Simulation summary

Crystal & Symmetry & System & Functional & Remark & ΔE_sub [eV] \\
\hline
monoclinic Pt3TiSi4 & Pm, no. 6 & silicon-site arsenic (site 1 of 4), sublattice concentration 1/16 & r²SCAN+SOC & doubtful: it includes the strain energy of another functional's geometry & 0.42 \\
trigonal Ta5ZrC6 & P-3m1, no. 164 & carbon-site nitrogen (site 1 of 3), sublattice concentration 1/24 & PBEsol & doubtful & -1.64 \\
fluorite-type In2Pt & - & indium-site bismuth, sublattice concentration 1/16 & PET-OMat-S (machine-learned potential) & - & 0.59 \\
monoclinic SnGe4 & Cm, no. 8 & tin-site arsenic (site 2 of 2), sublattice concentration 1/6 & PBEsol & - & 0.29 \\